Formula; Space group; Case; Theory; Result
Ba₂SrCa₃As₆; R32, no. 155; -; BEEF-vdW; volume 32 Å³/atom
Sc₂CuIn; P4/mmm, no. 123; at 1 GPa; r2SCAN; "lattice constant a 3.318 Å; lattice constant c 7.063 Å; density 5.728 g/cm³; mean distance to the nearest neighbour 2.874 Å; mean distance from the Cu site to its 8 nearest neighbours 2.805 Å"
ScNbP₂; R3m, no. 160; -; MACE-MPA-0 (machine-learned potential); lowest optical phonon at the zone centre (negative if imaginary) 162.9 cm⁻¹
lead(II) telluride; P6₃/mmc, no. 194; -2.4% biaxial strain in the (11-20) plane; r2SCAN; lowest optical phonon at the zone centre (negative if imaginary) 22.56 cm⁻¹